Computed values

We ran DFT-PBEsol on Cs2PbSnI6 (cesium lead tin iodide) (P4/m) ((001) biaxial strain, ε = -3.6%) and found that its strain normal to the (001) plane is 1.759 %.
We ran DFT-PBEsol on ordered Hf0.2Zr0.8O2 (I4/m) ((001) biaxial strain, ε = +0.75%) and found that its strain normal to the (001) plane is -0.283 %.
We ran DFT-r2SCAN on B2 LuAu (Pm-3m) ((001) biaxial strain, ε = +1%) (remark: doubtful) and found that its strain normal to the (001) plane is -1.723 %.
When TiV4Si3 (titanium vanadium silicide) (I4/mcm) ((001) biaxial strain, ε = +2.4%) is calculated with DFT-r2SCAN, the strain normal to the (001) plane is -1.356 %.
When Pb2CdSeTe2 (I4mm) ((001) biaxial strain, ε = +1%) is calculated with DFT-r2SCAN, the strain normal to the (001) plane is -0.360 %.
We ran DFT-PBEsol on Li2TaNbO6 (I4mm) (+1.5% biaxial strain in the (001) plane) and found that its strain normal to the (001) plane is -1.214 %.
We ran DFT-PBEsol on TiNbO4 (I-4m2) (+2.4% biaxial strain in the (001) plane) and found that its strain normal to the (001) plane is -4.011 %.
When Fe2Co2N (iron cobalt nitride) (P4/mmm) ((001) biaxial strain, ε = -1.2%) is calculated with DFT-PBE, the strain normal to the (001) plane is 0.781 %.
When AgO (silver oxide) (P42/mmc) ((001) biaxial strain, ε = +1.6%) is calculated with DFT-PBEsol, the strain normal to the (001) plane is -1.630 %.
When Mg4CuSe5 (magnesium copper selenide) (I4/mmm) ((001) biaxial strain, ε = +1.5%) is calculated with DFT-PBEsol, the strain normal to the (001) plane is -0.909 %.
We ran DFT (LDA) on HgBa2CuO4 (P4/mmm) (-1.5% biaxial strain in the (001) plane) and found that its strain normal to the (001) plane is 1.174 %.
We ran DFT-PBE on Sr2TiNbO6 (P4/mmm) (-1% biaxial strain in the (001) plane) and found that its strain normal to the (001) plane is 0.586 %.
When intermetallic Pt3Fe (P4/mmm) ((001) biaxial strain, ε = +3.6%) is calculated with DFT-PBE, the strain normal to the (001) plane is -4.474 %.
When tetragonal PbTiO3 (P4mm) ((001) biaxial strain, ε = -3.6%) is calculated with DFT-PBEsol, the strain normal to the (001) plane is 12.15 %.
When MnFeNi6 (P4/mmm) (-1.2% biaxial strain in the (001) plane) is calculated with DFT-PBEsol, the strain normal to the (001) plane is 1.305 %.
We ran DFT-PBEsol on SrCaCu2O4 (strontium calcium copper oxide) (P4/mmm) ((001) biaxial strain, ε = -0.5%) (remark: doubtful) and found that its strain normal to the (001) plane is 0.262 %.
We ran DFT-PBEsol on In2MnSnTe4 (I-42m) (+0.8% biaxial strain in the (001) plane) and found that its strain normal to the (001) plane is -0.583 %.
When MgNb2O6 (magnesium niobium oxide) (P42/mnm) ((001) biaxial strain, ε = -1.5%) is calculated with DFT-PBEsol, the strain normal to the (001) plane is 1.041 %.
We ran DFT-PBE on Ta2PbSiGe4 (P-42m) ((001) biaxial strain, ε = +1%) and found that its strain normal to the (001) plane is -1.356 %.
When tetragonal BiFeO3 ((001) biaxial strain, ε = -0.8%) is calculated with rev-vdW-DF2, the strain normal to the (001) plane is 1.006 %.
We ran DFT-PBEsol on Ga2S2Te (I41md) (+3.6% biaxial strain in the (001) plane) and found that its strain normal to the (001) plane is -1.868 %.
We ran DFT-PBE on GaAlWO6 (gallium aluminum tungsten oxide) (P-421m) ((001) biaxial strain, ε = -0.5%) and found that its strain normal to the (001) plane is 0.307 %.
We ran DFT-PBE on Na2TaNbO6 (sodium tantalum niobium oxide) (P4/m) ((001) biaxial strain, ε = +1%) and found that its strain normal to the (001) plane is -0.270 %.
We ran DFT-r2SCAN on LaIrGe3 (lanthanum iridium germanide) (I4mm) ((001) biaxial strain, ε = +2%) and found that its strain normal to the (001) plane is -1.679 %.
When Cs2LiLaCl6 (P4/mmm) (-1% biaxial strain in the (001) plane) is calculated with DFT-PBE, the strain normal to the (001) plane is 0.471 %.
When AgPb4O4Cl (P4/n) ((001) biaxial strain, ε = -2.25%) is calculated with rev-vdW-DF2, the strain normal to the (001) plane is 1.064 %.
We ran DFT (LDA) on defect chalcopyrite ZnIn2Te4 ((001) biaxial strain, ε = -0.5%) and found that its strain normal to the (001) plane is 0.498 %.
We ran DFT-r2SCAN on Nb4CN2 (I4/mmm) ((001) biaxial strain, ε = -0.75%) and found that its strain normal to the (001) plane is 0.387 %.
We ran DFT-PBEsol on SrNb2O6 (strontium niobium oxide) (P4/mmm) ((001) biaxial strain, ε = +2.25%) and found that its strain normal to the (001) plane is -1.085 %.
When CoNi (P4/mmm) (+0.75% biaxial strain in the (001) plane) is calculated with DFT-PBEsol, the strain normal to the (001) plane is -0.872 %.
When Pb5STe4 (I4/mmm) (+0.75% biaxial strain in the (001) plane) is calculated with DFT-PBE, the strain normal to the (001) plane is -0.113 %.
When In2Ga5N7 (I-4m2) (+1.6% biaxial strain in the (001) plane) is calculated with DFT-PBEsol, the strain normal to the (001) plane is -1.857 %.